formula, symmetry, theory, result
C5H13N3O5, P21, r²SCAN+rVV10, mean atoms-in-molecules (AIM) basin volume for C 7.2 Å3; mean atoms-in-molecules (AIM) basin volume for H 4.6 Å3; mean atoms-in-molecules (AIM) basin volume for O 16.5 Å3; mean atoms-in-molecules (AIM) basin volume for N 10.3 Å3
indium(II) sulfide, "Pnnm, orthorhombic", r2SCAN, mean atoms-in-molecules (AIM) basin volume for In 22.0 Å3; mean atoms-in-molecules (AIM) basin volume for S 27.7 Å3
Sc₆SbS₄, "Cmcm, orthorhombic", r2SCAN, mean atoms-in-molecules (AIM) basin volume for Sc 12.4 Å3; mean atoms-in-molecules (AIM) basin volume for Sb 39.0 Å3; mean atoms-in-molecules (AIM) basin volume for S 24.9 Å3
VWIr6, P-6m2, r2SCAN, mean atoms-in-molecules (AIM) basin volume for V 8.6 Å3; mean atoms-in-molecules (AIM) basin volume for W 11.8 Å3; mean atoms-in-molecules (AIM) basin volume for Ir 15.5 Å3
Cs₂Pb₂ICl₅, "Amm2, orthorhombic", r²SCAN+rVV10, mean atoms-in-molecules (AIM) basin volume for Cs 42.0 Å3; mean atoms-in-molecules (AIM) basin volume for Pb 23.9 Å3; mean atoms-in-molecules (AIM) basin volume for I 54.1 Å3; mean atoms-in-molecules (AIM) basin volume for Cl 36.4 Å3
Tl₄Pa₃NbO₁₂, "Im-3m, cubic", r2SCAN, mean atoms-in-molecules (AIM) basin volume for Tl 24.5 Å3; mean atoms-in-molecules (AIM) basin volume for Pa 15.3 Å3; mean atoms-in-molecules (AIM) basin volume for Nb 9.4 Å3; mean atoms-in-molecules (AIM) basin volume for O 13.7 Å3
CaAuZn₂, "Cmcm, orthorhombic", r2SCAN, mean atoms-in-molecules (AIM) basin volume for Ca 14.2 Å3; mean atoms-in-molecules (AIM) basin volume for Au 28.3 Å3; mean atoms-in-molecules (AIM) basin volume for Zn 19.1 Å3
YPdAs2, I4/mmm, r2SCAN, mean atoms-in-molecules (AIM) basin volume for Y 15.1 Å3; mean atoms-in-molecules (AIM) basin volume for Pd 17.3 Å3; mean atoms-in-molecules (AIM) basin volume for As 23.2 Å3
γ′-Fe₃NiN, -, r2SCAN, mean atoms-in-molecules (AIM) basin volume for Fe 10.5 Å3; mean atoms-in-molecules (AIM) basin volume for Ni 13.7 Å3; mean atoms-in-molecules (AIM) basin volume for N 8.2 Å3
Ti₂Ru₅GeB₂, "P4/mbm, tetragonal", r2SCAN, mean atoms-in-molecules (AIM) basin volume for Ti 9.4 Å3; mean atoms-in-molecules (AIM) basin volume for Ru 15.7 Å3; mean atoms-in-molecules (AIM) basin volume for Ge 12.4 Å3; mean atoms-in-molecules (AIM) basin volume for B 7.3 Å3
C₂₂H₂₂MnN₈O₆S₂, "P-1, triclinic", r²SCAN+rVV10, mean atoms-in-molecules (AIM) basin volume for Mn 10.2 Å3; mean atoms-in-molecules (AIM) basin volume for C 11.1 Å3; mean atoms-in-molecules (AIM) basin volume for O 16.9 Å3; mean atoms-in-molecules (AIM) basin volume for N 14.6 Å3; mean atoms-in-molecules (AIM) basin volume for H 5.5 Å3; mean atoms-in-molecules (AIM) basin volume for S 5.1 Å3
Sr₂Pd₂Ge₃, "Cmcm, orthorhombic", r2SCAN, mean atoms-in-molecules (AIM) basin volume for Sr 18.1 Å3; mean atoms-in-molecules (AIM) basin volume for Pd 21.4 Å3; mean atoms-in-molecules (AIM) basin volume for Ge 23.8 Å3
CuIn₂, "C2/c, monoclinic", r2SCAN, mean atoms-in-molecules (AIM) basin volume for Cu 15.3 Å3; mean atoms-in-molecules (AIM) basin volume for In 21.7 Å3
Ba₇Ge₆, "Pnma, orthorhombic", r2SCAN, mean atoms-in-molecules (AIM) basin volume for Ba 31.8 Å3; mean atoms-in-molecules (AIM) basin volume for Ge 39.2 Å3
C₄₀H₃₂N₂O₂, "C2, monoclinic", r²SCAN+rVV10, mean atoms-in-molecules (AIM) basin volume for C 10.5 Å3; mean atoms-in-molecules (AIM) basin volume for H 6.3 Å3; mean atoms-in-molecules (AIM) basin volume for O 16.2 Å3; mean atoms-in-molecules (AIM) basin volume for N 14.8 Å3
TiNiPdIn, "F-43m, cubic", r2SCAN, mean atoms-in-molecules (AIM) basin volume for Ti 10.4 Å3; mean atoms-in-molecules (AIM) basin volume for Ni 15.2 Å3; mean atoms-in-molecules (AIM) basin volume for Pd 19.0 Å3; mean atoms-in-molecules (AIM) basin volume for In 16.5 Å3
Ba₆IrAu₂, "Pnnm, orthorhombic", r2SCAN, mean atoms-in-molecules (AIM) basin volume for Ba 45.0 Å3; mean atoms-in-molecules (AIM) basin volume for Ir 46.1 Å3; mean atoms-in-molecules (AIM) basin volume for Au 52.7 Å3
Zn4FeSe5, R3m, r2SCAN, mean atoms-in-molecules (AIM) basin volume for Zn 14.6 Å3; mean atoms-in-molecules (AIM) basin volume for Fe 14.7 Å3; mean atoms-in-molecules (AIM) basin volume for Se 30.8 Å3
CeNpAsO, "P2₁, monoclinic", r²SCAN+rVV10, mean atoms-in-molecules (AIM) basin volume for Ce 21.7 Å3; mean atoms-in-molecules (AIM) basin volume for Np 27.4 Å3; mean atoms-in-molecules (AIM) basin volume for As 32.5 Å3; mean atoms-in-molecules (AIM) basin volume for O 14.2 Å3
barium rhenium hydride, "P6₃/mmc, hexagonal", r2SCAN, mean atoms-in-molecules (AIM) basin volume for Ba 26.0 Å3; mean atoms-in-molecules (AIM) basin volume for Re 13.5 Å3; mean atoms-in-molecules (AIM) basin volume for H 8.2 Å3
ZnGaCrO4, Imma, r²SCAN+U, mean atoms-in-molecules (AIM) basin volume for Zn 10.7 Å3; mean atoms-in-molecules (AIM) basin volume for Ga 6.9 Å3; mean atoms-in-molecules (AIM) basin volume for Cr 7.6 Å3; mean atoms-in-molecules (AIM) basin volume for O 11.8 Å3
SrAuSn, "Pnma, orthorhombic", r2SCAN, mean atoms-in-molecules (AIM) basin volume for Sr 19.4 Å3; mean atoms-in-molecules (AIM) basin volume for Au 31.1 Å3; mean atoms-in-molecules (AIM) basin volume for Sn 29.0 Å3
SrPdAl₃, "Cmcm, orthorhombic", r2SCAN, mean atoms-in-molecules (AIM) basin volume for Sr 18.6 Å3; mean atoms-in-molecules (AIM) basin volume for Pd 32.3 Å3; mean atoms-in-molecules (AIM) basin volume for Al 17.5 Å3
LaGdO2Br2, P4mm, r²SCAN+rVV10, mean atoms-in-molecules (AIM) basin volume for La 18.9 Å3; mean atoms-in-molecules (AIM) basin volume for Gd 15.9 Å3; mean atoms-in-molecules (AIM) basin volume for O 12.6 Å3; mean atoms-in-molecules (AIM) basin volume for Br 31.8 Å3
Sr2MnTaO6, I4/mmm, r²SCAN+U, mean atoms-in-molecules (AIM) basin volume for Sr 16.1 Å3; mean atoms-in-molecules (AIM) basin volume for Mn 7.5 Å3; mean atoms-in-molecules (AIM) basin volume for Ta 8.7 Å3; mean atoms-in-molecules (AIM) basin volume for O 12.9 Å3
strontium magnesium molybdenum oxide, "C2/m, monoclinic", r2SCAN, mean atoms-in-molecules (AIM) basin volume for Sr 15.8 Å3; mean atoms-in-molecules (AIM) basin volume for Mg 4.4 Å3; mean atoms-in-molecules (AIM) basin volume for Mo 8.2 Å3; mean atoms-in-molecules (AIM) basin volume for O 13.2 Å3
K₃YPu₂Se₆, "C2/m, monoclinic", r²SCAN+rVV10, mean atoms-in-molecules (AIM) basin volume for K 21.4 Å3; mean atoms-in-molecules (AIM) basin volume for Y 15.5 Å3; mean atoms-in-molecules (AIM) basin volume for Pu 21.8 Å3; mean atoms-in-molecules (AIM) basin volume for Se 38.5 Å3
YAgAu₄, "P6/mmm, hexagonal", r2SCAN, mean atoms-in-molecules (AIM) basin volume for Y 14.5 Å3; mean atoms-in-molecules (AIM) basin volume for Ag 17.6 Å3; mean atoms-in-molecules (AIM) basin volume for Au 21.5 Å3
Sc₃P, "Cmcm, orthorhombic", r2SCAN, mean atoms-in-molecules (AIM) basin volume for Sc 17.8 Å3; mean atoms-in-molecules (AIM) basin volume for P 28.9 Å3
LaCrO4Cl, C2/m, r2SCAN, mean atoms-in-molecules (AIM) basin volume for La 18.6 Å3; mean atoms-in-molecules (AIM) basin volume for Cr 7.2 Å3; mean atoms-in-molecules (AIM) basin volume for Cl 31.6 Å3; mean atoms-in-molecules (AIM) basin volume for O 16.6 Å3
Y₈ZnP₃Te₄, "R-3m, rhombohedral", r²SCAN+rVV10, mean atoms-in-molecules (AIM) basin volume for Y 16.3 Å3; mean atoms-in-molecules (AIM) basin volume for Zn 32.3 Å3; mean atoms-in-molecules (AIM) basin volume for P 32.0 Å3; mean atoms-in-molecules (AIM) basin volume for Te 39.3 Å3
C₁₄H₁₃NO₂, "P-1, triclinic", r²SCAN+rVV10, mean atoms-in-molecules (AIM) basin volume for C 10.2 Å3; mean atoms-in-molecules (AIM) basin volume for H 6.1 Å3; mean atoms-in-molecules (AIM) basin volume for O 16.2 Å3; mean atoms-in-molecules (AIM) basin volume for N 14.2 Å3